Calculated properties

Q: What does r2SCAN+rVV10 give for a surface N atom (bonded to 2 H and 2 Si; donating 2 H bonds to N; 1.4 Å below the adsorbate-free surface's top heavy atom) beside intact adsorbed TiI4 on NH2/NH-terminated β-Si3N4(0001) with 6.0 NH2 nm⁻² and 6.0 NH nm⁻² (coverage = 0.67/nm2) (remark: a bond of the surface opens)?
A: The minimum bond distance r_min(N–H) is 1.04 Å, the longest N-H bond distance is 1.05 Å, the minimum bond distance r_min(N–Si) is 1.82 Å, the longest N-Si bond distance is 1.84 Å and the shortest donated H···N hydrogen-bond length is 1.92 Å.